We ran r2SCAN+rVV10 on the band of the Si-O stretch of OH bonded to Si (the lower in wavenumber of 2 such; 6 modes per cell) at the reacting site before the step O-H* + Hf(NMe2)4 → O-Hf(NMe2)3* + HNMe2 on OH-terminated 4H-SiC(0001) (one OH per surface Si atom) (computational cell 1.0 nm² in area) (remark: an idealized termination) and found that its harmonic band position averaged over modes with intensities as weights is 856 1/cm and its harmonic wavenumber with deuterium substituted for hydrogen is 854 1/cm.
We ran RPBE on r2SCAN+rVV10 geometries on a short-circuited Ag(111)/ZrO2(111)/Ag(111) capacitor with the film in the ferroelectric Pca2_1 phase (film: 6 cation layers, single domain, electrodes: FCC Ag strained to film, interfaces: abrupt, polarization reference: cubic fluorite) (remark: not checked against measurements; the electrode is strained by up to 6.2%) and found that its out-of-plane internal field E_int in the film (positive if parallel to the polarization) is -3.1 MV/cm.
We ran r2SCAN on the [1-100] symmetric tilt grain boundary with (11-21) boundary plane in hcp Ru (uniaxially strained along the GB normal at 0 K with no lateral relaxation, 40-site bicrystal, minimum width 4.7 Å, GB spacing 13 Å) (remark: not checked against measurements) and found that its fractional change in ideal strength under tension relative to the perfect lattice pulled identically in its smallest cell is -26.0 %.
We ran RPBE on rescaled rev-vdW-DF2 geometries on silicon diffusion from below toward the θ-CuAl2(001) surface with Al termination (1.4 silicon atoms per square nanometre, from its most stable site 2.15 to 5 Å down to its most stable site on the surface) (remark: not checked against measurements; metastable, as a structure with a displaced host atom lies lower; a lower minimum on the inner side makes the barrier from there higher; the saddle leads to a state with a displaced host atom; not the effective barrier, as the route passes a lower minimum that would trap the atom) and found that its energy of the saddle point relative to the starting site, without zero-point energy is 0.18 eV.
We ran r2SCAN+rVV10 on Co_6 cluster on β-Si3N4(10-10) with 4.5 NH2 and 4.5 NH groups per nm² (most stable structure that is 3D or stands on the surface) (remark: an atom lies within the surface) and found that its shortest Co-Co distance in the cluster is 2.22 Å, its shortest adsorbate–N(surface) distance is 2.11 Å, its net Bader charge of the cluster is 0.01 e, its μ_spin(cluster), Hirshfeld is 13.7 μB and its adhesion energy relative to the free cluster frozen in its supported geometry (positive = bound) is 3.11 eV.
We ran r2SCAN on HSE06 geometries on the S_N–Va_N complex in c-BN (charge +1, spin 1/2, about Cs symmetry, nucleus: B with 2 N at 1.55 Å, 1 S at 1.87 Å and 1 B at 2.00 Å, 2.66 Å from the atom with the most spin) (remark: a lower, rearranged state exists) and found that its ¹¹B quadrupolar coupling constant CQ is 1.53 MHz and its spin-up minus spin-down electron count in the atom's Voronoi cell is 0.126 electrons.
We ran rev-vdW-DF2 on the splitting of Al(CH2CHCH2)I2* into AlI2* and CH2CHCH2* on the NiAl(100) surface with aluminum as the outermost layer and found that its stretched Al-C bond length in the TS geometry (bond breaking) is 2.57 Å, its transition-state imaginary-mode wavenumber with immobile slab atoms, sign dropped is 85 1/cm, its net Bader charge of the adsorbate at the transition state is -2.57 e and its change in forward activation energy on including zero-point energy is -0.02 eV.
We ran harmonic transition-state theory on RPBE//rev-vdW-DF2 on *Ir(CH2CHCH2)(CO)3 → *Ir(CH2CHCH)(CO)3 + *H on Ir(111) predosed with oxygen to 7.4 atoms nm⁻² (slab area 1.61 × 10⁻¹⁴ cm² per cell) (remark: the barrier may be far too high, as the path may not begin at the reactant's lowest pose; may be too fast, as any rise to the separated fragments isn't counted) and found that its log10 of the probability of reaction per impinging gas molecule at 300 °C, provided the layer does not block it is -19.0.
When gaseous Mo(vtms)(CO)4 (name: tetracarbonyl(vinyltrimethylsilane)molybdenum) is calculated with ωB97X-D3(BJ) (remark: a structure keeps a stray imaginary mode), the ZPE correction is 5.279 eV.
When an O atom (bonded to 2 In and 1 Ga; 3.04 Å from the defect) at an O vacancy holding two H (charge 0; as two H on metals; the missing O was bonded to 2 In and 1 Ga; nearest metals Ga at 2.0 Å, In at 2.0 Å, In at 2.2 Å, Ga at 3.2 Å and Ga at 3.4 Å) in amorphous mixed oxide of indium, gallium and zinc in the atomic proportions 3:2:1 is calculated with r2SCAN (remark: such values missed their lab check; a learned potential made the glass), the ¹⁷O quadrupole coupling C_Q (eQV_zz/h) is 4.50 MHz and the asymmetry parameter η of the electric field gradient tensor is 0.56.
We ran PBE0-D3(BJ)/SMD//B3LYP-D4 on Si–Si bond scission by HF2⁻ in water for the silicon model cluster SiH(SiH3)2–SiH3 (2 extra explicit H2O, [etchant] = 1 M, associative pathway) (remark: this method missed its lab check) and found that its largest free energy barrier at 25 °C measured from the reactants or any preceding minimum is 113.7 kJ mol⁻¹ and its log10 of the reaction rate per bond in 1/s from the Eyring equation at 25 °C with 1 M etchant is -7.1.
When yttrium- and molybdenum-codoped HfO2, space group Pbcn (No. 60), cation-site fractions 12.5% Y and 6.25% Mo (zero stress, one Hf26Y4Mo2O64 special quasirandom structure (SQS)) is calculated with PBEsol (remark: not checked against measurements), the energy relative to the polar orthorhombic Pca2_1 phase is 54.3 meV per formula unit.
When an O atom (bonded to 3 Ga; 3.45 Å from the defect) at an O vacancy (charge +2; the missing O was bonded to 1 In and 2 Ga; nearest metals In at 2.2 Å, Ga at 2.4 Å, Ga at 2.8 Å, In at 2.9 Å and In at 3.4 Å) in a-In-Ga-O (cation ratio In:Ga = 1:1) is calculated with r2SCAN (remark: not checked against measurements; a learned potential made the glass; includes a lasting rearrangement of the glass; without the cell's charged background, about 0.2 eV higher per unit of positive charge; with the core hole its sign may differ), the initial-state ΔBE(O 1s) vs. the O mean in the defect-free film is -0.42 eV and the O 1s binding energy shift in the initial-state approximation, relative to the same atom without the defect is 0.07 eV.
When Mo on C's site in C in Fd-3m (charge +2, Mo relaxed off the site, no free-carrier scattering, 1e20 defects/cm³) is calculated with PBEsol (partly with r2SCAN force constants) + T-matrix and Boltzmann transport (remark: the same calculation in r2SCAN missed its lab check on dopants that give free carriers; from a small supercell, whose images affect the defect strongly), the κL reduction at 300 K is 83 % and the defect contribution to the thermal resistivity at 300 K is 2.1 m K/kW.
When the etch step (*O)2SiF2 + HF(g) → (*O)SiF3 + *OH (HF breaking the Si-O back bond, with a neighbouring group of the surface as the proton's relay) on hydroxylated α-quartz SiO2(0001) surface with a geminal silanol density of 9.7 OH/nm² (periodic surface cell, 1.44 nm² in area) is calculated with ωB97M-V//r2SCAN+rVV10 with a CCSD(T) cluster correction (remark: not checked against measurements), the ΔE_ads before reaction (negative if bound) is -0.63 eV.
We ran RPBE//r2SCAN+rVV10 on the reaction O-H* + InMe3 → O-InMe2* + CH4 (first ligand exchange) on a-HfO2 surface with an areal OH density of 6.7 × 10¹⁴ cm⁻² (simulation box cross-sectional area: 1.19 nm2) (remark: r2SCAN+rVV10 missed its lab check on barriers; one patch of a glass that a learned potential made) and found that its intrinsic activation energy (adsorbed state to transition state) is 0.80 eV, its energy of the activated complex with the isolated reactants taken as zero is 0.73 eV and its reverse activation barrier Ea,r with respect to the adsorbed products is 1.71 eV.
We ran LAK with a full core hole on r2SCAN geometries on an O atom (of a hydroxyl; neighbours Zn at 2.03 Å (which has 4 O), In at 2.22 Å (5 O), Ga at 2.27 Å (5 O); H at 0.975 Å; 0.98 Å from the defect) at interstitial H (charge +1; as a hydroxyl; nearest metals Zn at 2.2 Å, Zn at 2.4 Å, In at 2.6 Å, Zn at 2.6 Å and Ga at 2.9 Å) in amorphous mixed oxide of indium, gallium and zinc in the atomic proportions 1:3:2 (broadening = 1 eV, energy calibrated to expt. ZnO peak) (remark: not checked against measurements; a learned potential made the glass) and found that its O K-edge XAS peak cross-section (1st of 2 peaks) is 0.99 Mb and its O K-edge XANES peak height (absolute cross section, 2nd of 2 peaks) is 1.06 Mb.
When the reaction H(surface) + HCl(g) → Cl(surface) + H2(g) on mixed H/Cl-terminated Ge(100)-(2×1), made from the one-H-per-dimer-atom surface by replacing 1.6 H per nm² with Cl (periodic surface cell, 1.28 nm² in area) is calculated with rev-vdW-DF2//r2SCAN+rVV10 (remark: r2SCAN+rVV10 missed its lab check on metals), the coverage-averaged reaction energy, 0 → this coverage is -0.74 eV and the average reaction energy from 0.8 per nm² to this coverage is -0.77 eV.
When a Zn atom (bonded to 4 O and 1 H; to 5 O without the defect; 2.21 Å from the defect) at an O vacancy holding two H (charge +2; as one H on metal and a hydroxyl; the missing O was bonded to 2 In and 2 Zn; nearest metals Zn at 2.2 Å, In at 2.2 Å, Zn at 2.3 Å, In at 2.6 Å and In at 2.9 Å) in a-In-Zn-O (cation ratio In:Zn = 2:1) is calculated with HSE06 on r2SCAN geometries (remark: such values missed their lab check; a learned potential made the glass; includes a lasting rearrangement of the glass), the ⁶⁷Zn NMR quadrupolar coupling parameter C_Q is 18.1 MHz.
We ran r2SCAN+rVV10 on one He atom in In2O3 (amorphous) (at one cell's bottleneck, in a ring of 4 In and 4 O atoms, centred 1.41 Å from the nearest atom of the undisturbed glass, closest contact He to In 2.17 Å, at the transition state) (remark: a learned potential made the glass; bonds of the glass change) and found that its net atomic charge on He (Bader) is -0.04 e, its Δr_max of the host atoms is 0.99 Å and its host strain energy is 0.62 eV.
When the reaction HCOOH* → HCO* + OH* on Rh(211) precovered with 1.7 hfac per nm² (1.78 nm² cell, hfac: hexafluoroacetylacetonate) is calculated with rev-vdW-DF2 (remark: this method missed its lab check on clean surfaces' barriers; the layer has a lower arrangement that the search missed; the search may have missed a lower arrangement of the layer), the energy barrier for the surface reaction from the adsorbed initial state is 0.79 eV and the reverse activation energy relative to the separately adsorbed products is 1.27 eV.
When the reaction Ga(CH3)3(g) → Ga(CH3)2* + CH3* (dissociative adsorption; Ga(CH3)2 goes to the N atom and CH3 to the Ga atom) at two bonded surface atoms (bare Ga and bare N) on adsorbate-free GaN(10-10) with one Si incorporated in the top layer at the closest like site not bonded to the reaction center (slab model with a 1.32 nm² lateral cell) is calculated with ωB97M-V//r2SCAN+rVV10 (remark: not checked against measurements), the energy change on going from the separated reactants to the product is -2.69 eV.
We ran HSE06 on r2SCAN geometries on an added Ag atom in a-HfO2 (charge +1, Fermi level at the gap centre, ⟨lowest-energy site⟩ averaged over the simulation cells) (remark: not checked against measurements; a learned potential made the glass; the glass settled further in some cells) and found that its solution energy relative to a free Ag atom is -1.13 eV.
When a Ga atom (bonded to 4 O; 2.69 Å from the defect) at interstitial H (charge -1; as a hydroxyl; nearest metals Zn at 2.5 Å, Ga at 2.5 Å, Zn at 2.6 Å, Ga at 2.7 Å and Zn at 2.8 Å) in amorphous In-Ga-Zn oxide (In:Ga:Zn = 1:1:2) is calculated with LAK on r2SCAN geometries (remark: such values missed their lab check; a learned potential made the glass; metals trap two of the electrons, and in HSE06 such forms are almost never as stable as charge +1; includes a lasting rearrangement of the glass), the ⁷¹Ga quadrupolar coupling constant C_Q is 22.2 MHz.
When the N_O–Ti_Mg complex in MgO (charge +1, atom: Ti with 1 N at 1.82 Å and 5 O at 2.04 to 2.25 Å, part of the defect) is calculated with r2SCAN, the Ti Bader charge q (ground state) is 2.13 e.
When the Ge_Zr–Nb_Zr complex in m-ZrO2 (charge +1, atom: O with 1 Ge at 1.93 Å, 1 Nb at 2.13 Å and 1 Zr at 2.20 Å, 1.9 Å from the defect) is calculated with HSE06 ΔSCF on r2SCAN geometries (remark: such values missed their lab check), the O 1s XPS chemical shift vs. the equivalent site in the defect-free crystal is 0.51 eV and the ΔEB(O 1s) relative to the perfect-crystal O site average is 0.26 eV.
When a 5-atom Mg cluster on bare CoSi2(111), ending in a Si-Co-Si trilayer (unreacted with the surface) is calculated with RPBE (remark: the same calculation in r2SCAN+rVV10 missed its lab check; a larger cell may hold a lower, longer shape), the energy of the heaped or upright form relative to the flat-lying form is 0.01 eV.
We ran r2SCAN + one-dimensional multiphonon theory with HSE06 coupling on Rh_Ga in GaAs (total magnetic moment 1 μB for q = +1 and 2 μB for q = 0) (remark: the spin is unsure; from an extrapolated curve; such values missed their lab check badly, and real capture can be far faster) and found that its direct NMP hole capture cross section, 300 K, charge state 0 is 8.7e-16 cm².
When a Zn atom (bonded to 3 O at 1.85 to 1.96 Å; 3.0 Å from the defect's centre; 1.2 Å into the amorphous InGaZn4O7 from the interface) at an O vacancy with added 2 H (charge +4; 1.0 Å into the amorphous InGaZn4O7 from the interface) in a stack of non-crystalline HfO2 layer over a non-crystalline InGaZn4O7 underlayer is calculated with HSE06 ΔSCF (remark: atoms' shifts narrowly missed their lab check; one small model of the interface; includes a wider rearrangement of the stack; the passivant doesn't stay bonded at the defect), the Zn 2p binding energy shift relative to the average inside the defect-free amorphous InGaZn4O7 is 1.51 eV.
When the band of the umbrella of CH3 bonded to C (3 modes per cell) at the reacting site before the step O-SiH2(NHtBu)* + H2O → O-SiH2(OH)* + tBuNH2 (earlier: SiH2(NHtBu)2 binds at O-H and loses NHtBu as tBuNH2) on amorphous InGaZnO4 surface model (OH coverage = 6.9 nm⁻²) (computational cell 1.2 nm² in area) is calculated with PBEsol (remark: not checked against measurements; one small patch, and a learned potential made the glass), the IR intensity per cell with the field normal to the surface is 17 km/mol.
When zinc blende ZnO with Na on 8.33% of the cation sites and Ga on 8.33% of the cation sites (stress-free, one quasi-random Zn40Na4Ga4O48 cell) is calculated with r2SCAN+rVV10, the effective coordination of Zn atoms is 3.9, the average length of bonds to Zn is 1.964 Å, the effective coordination of Ga atoms is 3.9, the average length of bonds to Ga is 1.863 Å, the effective coordination of Na atoms is 4.0 and the average length of bonds to Na is 2.183 Å.
When Cp adsorbed on Al/Cu-terminated η2-CuAl(001) (axes b < c < a) is calculated with RPBE//rev-vdW-DF2 (remark: the same calculation in rev-vdW-DF2 missed its lab check), the formation energy w.r.t. CH4(g) + H2(g) is 6.16 eV.